Calculated properties

the gas-phase dissociative electron attachment e⁻ + SnOCl → SnCl⁻ + O by PBE0-D3(BJ)//ωB97X-D3(BJ) (remark: not checked against measurements) -> thermochemical threshold energy at 0 K 1.97 eV
gas-phase dissociative electron attachment e⁻ + AcOtBu → tBu⁻ + OAc, parent molecule: tert-butyl acetate by B2GP-PLYP-D3(BJ)//ωB97X-D3(BJ) (remark: not checked against measurements) -> thermochemical threshold energy at 0 K 3.79 eV
the gas-phase dissociative electron attachment e⁻ + Mo(NtBu)2H2 → Mo(NtBu)H2⁻ + NtBu by PBE0-D3(BJ)//ωB97X-D3(BJ) (remark: not checked against measurements; the double hybrid and the other functionals disagree) -> thermochemical threshold energy at 0 K 3.88 eV
the gas-phase ion-pair formation e⁻ + BH2(OMe) → BH(OMe)⁺ + H⁻ + e⁻ by PBE0-D3(BJ)//ωB97X-D3(BJ) (remark: not checked against measurements) -> thermochemical threshold energy at 0 K 10.15 eV
the gas-phase ion-pair formation e⁻ + VO(OiPr)2 → V(OiPr)2⁺ + O⁻ + e⁻ by r²SCAN-D4//ωB97X-D3(BJ) (remark: not checked against measurements) -> thermochemical threshold energy at 0 K 11.91 eV
dissociative electron attachment to gas-phase ZrHCl yielding Cl⁻ and ZrH by PBE0-D3(BJ)//ωB97X-D3(BJ) (remark: not checked against measurements; a ground state's spin is unsure) -> thermochemical threshold energy at 0 K 1.63 eV
the gas-phase dissociative ionization e⁻ + GeEt → Ge⁺ + C2H5 + 2 e⁻ by PBE0-D3(BJ)//ωB97X-D3(BJ) (remark: not checked against measurements) -> thermochemical threshold energy at 0 K 10.23 eV
gas-phase dissociative ionization e⁻ + NiCp(allyl) → NiCp⁺ + allyl + 2 e⁻ by PBE0-D3(BJ)//ωB97X-D3(BJ) (remark: not checked against measurements; the double hybrid and the other functionals disagree) -> thermochemical threshold energy at 0 K 9.65 eV
dissociative (e,2e) ionization of gas-phase Cu(PH3) to PH3⁺ and neutral Cu by ωB97M-V//ωB97X-D3(BJ) (remark: not checked against measurements) -> thermochemical threshold energy at 0 K 10.26 eV
the gas-phase dissociative electron attachment e⁻ + MoCl2(NCMe) → MoCl2⁻ + MeCN, NCMe: acetonitrile by B2GP-PLYP-D3(BJ)//ωB97X-D3(BJ) (remark: not checked against measurements) -> thermochemical threshold energy at 0 K -0.50 eV
reaction RuF(OH)(g) + e⁻ → Ru(OH)⁺(g) + F(g) + 2e⁻ by B2GP-PLYP-D3(BJ)//ωB97X-D3(BJ) (remark: not checked against measurements) -> thermochemical threshold energy at 0 K 12.74 eV
Cl-loss channel forming RhFCl⁻ in DEA to gaseous RhFCl2 by ωB97M-V//ωB97X-D3(BJ) (remark: not checked against measurements) -> thermochemical threshold energy at 0 K -1.07 eV
gas-phase dissociative ionization e⁻ + Se2 → Se⁺ + Se + 2 e⁻, parent molecule: diselenium by ωB97M-V//ωB97X-D3(BJ) (remark: not checked against measurements) -> thermochemical threshold energy at 0 K 12.86 eV
the gas-phase dissociative ionization e⁻ + i-C4H10 → iBu + H⁺ + 2 e⁻, parent molecule: isobutane by r²SCAN-D4//ωB97X-D3(BJ) -> thermochemical threshold energy at 0 K 17.69 eV
gas-phase dissociative ionization e⁻ + GeH3(iPr) → GeH2(iPr)⁺ + H + 2 e⁻ by PBE0-D3(BJ)//ωB97X-D3(BJ) (remark: not checked against measurements) -> thermochemical threshold energy at 0 K 10.50 eV
the gas-phase dissociative ionization e⁻ + MeOCH2CH2OMe → CH3OCH2CH2OCH2⁺ (rearranged) + H + 2 e⁻, parent molecule: 1,2-dimethoxyethane by ωB97M-V//ωB97X-D3(BJ) -> thermochemical threshold energy at 0 K 10.19 eV